1. Ca3Ag2Al7 [R-3m]: AM05 mean density of states in a window of roughly ±0.4 eV centred on EF 0.396 states/eV per atom
2. ScInAl2N4 [P3m1], (11-20) surface, 8.3 Å film: DFT-PBEsol electron affinity 3.3 eV